According to r2SCAN, BaSrZrTiO<sub>6</sub> (space group Pm) ((1+1) SL) has a mean distance from Ba to its 12 nearest neighbours of 2.920 Å and a mean distance from Sr to its 12 nearest neighbours of 2.864 Å.